Computed values

PBE+U run on Ag2CoCrF7 [Imma] finished: volume per atom = 14 Å^3/atom
GGA-PBE run on Nb₈C₃N₅ [Pmmm, #47], biaxial ε_∥ = +0.5%, (001) plane finished: volume per atom = 11 Å^3/atom